DFT results

We ran PBEsol on tistarite (titanium sesquioxide) and found that its net spin moment is 0.00 Bohr magnetons per atom. We ran r2SCAN on Pt2ScB in #180 and found that its net spin moment is 0.00 Bohr magnetons per atom. We ran r2SCAN on BeCdTe2 in #115 and found that its net spin moment is 0.00 Bohr magnetons per atom. When TlFeOF2 in P4/mmm is calculated with r²SCAN+U, the net spin moment is 0.00 Bohr magnetons per atom. We ran HSE06 on β-Y2Si2O7 in C2/m and found that its net spin moment is 0.00 Bohr magnetons per atom. We ran r²SCAN+D4 on WSi2 (tungsten disilicide) in #194 and found that its net spin moment is 0.00 Bohr magnetons per atom. We ran r2SCAN on SnAuLa in #216 and found that its net spin moment is 0.00 Bohr magnetons per atom. We ran r²SCAN+rVV10 on Ge3N4 in I-43d and found that its net spin moment is 0.00 Bohr magnetons per atom.